Computed values

With HSE, we obtain for ordered BaSe0.25Te0.75 (Pmmm) an a-axis lattice constant of 4.900 Å, a lattice constant b of 6.959 Å and a cell length c of 9.836 Å.
With HSE, we obtain for HgZn4STe4 (R3m) an a-axis lattice constant of 4.308 Å, a cell length c of 52.89 Å, a theoretical density of 5.887 g/cc, a mean NN distance of 2.589 Å and a shortest interatomic distance d_min of 2.343 Å.
Calculations on PtIn5 (Fmmm) with GGA-PBEsol yield an a-axis lattice constant of 9.923 Å, a lattice constant b of 9.934 Å and a cell length c of 11.02 Å.
With r²SCAN, we obtain for the Ga_Al defect (site 2 of 4) in In2Al4As5Sb (P3m1) (substituted fraction x = 1/16) an a-axis lattice constant of 4.161 Å, a cell length c of 20.60 Å, an average distance from the impurity site to the 4 nearest atoms of 2.507 Å and a volume change per atom of 0.018 %.
With r²SCAN, we obtain for Ge (I4/mmm) an a-axis lattice constant of 3.454 Å, a cell length c of 3.116 Å, a theoretical density of 6.490 g/cc, a mean NN distance of 2.897 Å and an average distance d_avg from Ge to the 14 nearest atoms of 3.087 Å. As measured, Ge (phase not stated) has a density of 5.33 g/cm³ (77 K).
With GGA-PBEsol, we obtain for the Mo_Mn defect in WMn4Al (F-43m) (substituted fraction x = 1/16) an a-axis lattice constant of 6.624 Å, an average distance from the impurity site to the 6 nearest atoms of 2.394 Å and a volume change per atom of 2.417 %.
With r2SCAN+D3(BJ), we obtain for Nb3WSe8 (Cm) an a-axis lattice constant of 12.93 Å, a lattice constant b of 3.416 Å, a cell length c of 11.86 Å, a theoretical density of 7.020 g/cc, a mean NN distance of 2.565 Å and an angle β between the conventional lattice vectors a and c of 98.85 degrees.
With r²SCAN, we obtain for the Te_Se defect in Ti3Se (P1) (substituted fraction x = 1/8) an a-axis lattice constant of 5.060 Å, a lattice constant b of 7.649 Å, a cell length c of 7.643 Å, an average distance from the impurity site to the 9 nearest atoms of 2.739 Å and a volume change per atom of 1.685 %.